Task: estimate the DFT (r2SCAN) result for tetragonal Co₄Pt₅(301) (I4/mmm) (Co₄Pt₅-terminated, with Co₄Pt₅ beneath).
Answer: scalar surface stress ½ Tr f (positive if tensile) 2.7 N/m

Task: estimate the r2SCAN with HSE06 band edges result for H in an interstitial position (Hᵢ) in monoclinic Zr₃O₃N₂ (Cm) (growth conditions most conducive to defect formation).
Answer: E_form at the VBM (q = +1) -1.23 eV and E_form at the VBM (q = -1) 4.42 eV

Task: estimate the hybrid DFT (HSE06) result for a Tb-for-K substitution (TbK) in cubic K₄GeSe₄ (P-43n) (Wyckoff site 24i, x = 0.09, y = 0.35, z = 0.87) (remark: further charges may be stable; 4f levels left out).
Answer: transition level ε(+2/0) measured from the VBM 1.95 eV, transition level ε(+2/0) measured down from the CBM 1.28 eV, transition level ε(0/-2) measured from the VBM 2.77 eV and transition level ε(0/-2) measured down from the CBM 0.46 eV

Task: estimate the DFT (r2SCAN) result for the Bi–S complex (BiSi–SSi) in diamond cubic Si.
Answer: transition level ε(+1/0) measured from the VBM 0.70 eV

Task: estimate the r2SCAN+rVV10 with HSE06 band edges result for a Mg-for-Na substitution (MgNa) in orthorhombic KNaTe (Pnma) (growth conditions most conducive to defect formation) (remark: further charges may be stable).
Answer: formation energy ΔEf with the Fermi level at the center of the bandgap -0.22 eV

Q: What does r2SCAN with HSE06 band edges give for Re on Al's site in α-Al2O3 (R-3c)?
A: The number of unpaired electrons (q = +4) is 0.00, the number of unpaired electrons (q = +3) is 1, the number of unpaired electrons (q = +2) is 2, the number of unpaired electrons (q = +1) is 3, the number of unpaired electrons (q = 0) is 2 and the number of unpaired electrons (q = -1) is 1.

Q: What does r2SCAN with HSE06 band edges give for a F-for-O substitution (FO) in monoclinic SrBiO₃ (P2₁/c) (4e site (0.34, 0.04, 0.24)) (remark: further charges may be stable)?
A: The transition level ε(+1/-1) measured from the VBM is 0.83 eV and the transition level ε(+1/-1) measured down from the CBM is 0.36 eV.

Task: estimate the r2SCAN+rVV10 result for a neutral Mg vacancy (VMg) in tetragonal AgMg₂AlTe₄ (I-42m) (Mg-rich).
Answer: energy of formation 3.90 eV

Q: What does DFT (r2SCAN) give for triclinic Ni₅Pt₆(12-2) (P1) (Ni₅Pt₆-terminated, with Ni₅Pt₆ beneath)?
A: The surface energy γ̄ (mean of top and bottom surfaces) is 1.72 J/m² and the mean direction-averaged surface stress (tensile positive) is 3.3 N/m.

Task: estimate the r2SCAN with HSE06 band edges result for B vacancy in Mg8B5N10I (Imma) (site 8h at 0 0.11 0.1, in the growth that favours it most).
Answer: E_form at the VBM (q = +3) -0.69 eV, E_form at the VBM (q = +2) -0.27 eV, E_form at the VBM (q = +1) 1.81 eV, E_form at the VBM (q = 0) 4.33 eV, E_form at the VBM (q = -1) 7.47 eV and E_form at the VBM (q = -2) 11.74 eV

Task: estimate the DFT (r2SCAN) result for orthorhombic Ca₃AlP₃(001) (Pnma) (terminated by half a layer of Ca, with Ca beneath).
Answer: unoccupied surface-state position below the conduction band edge 0.24 eV and scalar surface stress ½ Tr f (positive if tensile) -0.7 N/m

Q: What does DFT (r2SCAN) give for cubic NiRh₂S₄(110) (Fd-3m) (RhS₂-terminated, with NiRhS₂ beneath and, on the other side, NiRhS₂-terminated, with RhS₂ beneath)?
A: The surface energy γ̄ (mean of top and bottom surfaces) is 1.05 J/m² and the mean direction-averaged surface stress (tensile positive) is 0.5 N/m.

Task: estimate the DFT (r2SCAN) result for orthorhombic Y₄Rh₃Zn(011) (Pmmm) (terminated by Y (out of YRh), with YRh and YRh beneath).
Answer: work function 3.05 eV

Task: estimate the hybrid DFT (HSE06) result for monoclinic As₂SeS₂(100) (P2₁/c) (S-terminated, with As beneath, from the bulk band edges).
Answer: electron affinity χ 4.10 eV

Q: What does r2SCAN+rVV10 give for a randomly substituted solid solution of PbₓZn₁₋ₓS (x = 0.636) (Fm-3m) (remark: The cell didn't keep the structure that is given, since its atoms moved up to 1.4 Å from their sites, so its values are those of a distorted form)?
A: The ⟨Pb–S⟩ bond length is 3.02 angstrom and the ⟨Zn–S⟩ bond length is 2.83 angstrom.

Q: What does r2SCAN with HSE06 band edges give for Ni on Nb's site in NbSbO4 (Pna21) (remark: further charges may be stable)?
A: The number of unpaired electrons (q = -1) is 0.00 and the number of unpaired electrons (q = -3) is 2.